At the a mean-field microkinetic model on optB88-vdW//rev-vdW-DF2 (worse than guessing on published processes) level, thermal ALD of Ru on Ru(10-15) from Ru(C6H6)(chd), then O3 (doses: 10 Pa for 2 s then 100 Pa for 10 s, with 5 s purges, chd: 1,3-cyclohexadiene) (remark: this model missed its lab check; every site acts as a step edge in the model; the precursor already loosens a ligand as it lands; the model has no sink for the precursor's carbon, so any that stays limits growth; saturation is unsure, as dense layers rebuild the surface; self-limited growth, with solid RuO2 favoured) shows a net Ru atom uptake per ALD cycle at 300 °C of 3.6 atoms/nm².
At the a mean-field microkinetic model on RPBE//rev-vdW-DF2 (worse than guessing on published processes) level, thermal atomic layer deposition of RuSi from sequential pulses of RuCl4 and then SiH3N(CH3)2 on the Ru/Si-terminated (110) surface of CsCl-type RuSi (doses: 10 Pa for 2 s then 100 Pa for 10 s, with 5 s purges) (remark: this model missed its lab check; growth from the precursor alone may be false; some by-products' volatility is assumed; saturation is unsure, as dense layers rebuild the surface; self-limited growth, off the film's composition, with solid C favoured; the amount may depend on the film's assumed reach) shows a net Ru atom uptake per ALD cycle at 300 °C of 3.6 atoms/nm², a net Si atom uptake per ALD cycle at 300 °C of 5.3 atoms/nm², a net Ru atom uptake per ALD cycle at 400 °C of 6.5 atoms/nm² and a net Si atom uptake per ALD cycle at 400 °C of 9.8 atoms/nm².